Simulation summary

| crystal | system | theory | workfunction [eV] |
|---|---|---|---|
| molybdenum disulphide | substitutional Sb on the Mo site (SbMo) in a sheet, substituted fraction x = 1/12 | LDA | 5.86 |